DFT results

| formula | space group | theory | Y 4d partial density of states at the Fermi level per eV per Y atom | Pd 4d partial density of states at the Fermi level per eV per Pd atom | P 3p partial density of states at the Fermi level per eV per P atom |
|---|---|---|---|---|---|
| Pd7YP2 | I4/mmm | DFT (r2SCAN) | 0.24 | 0.30 | 0.57 |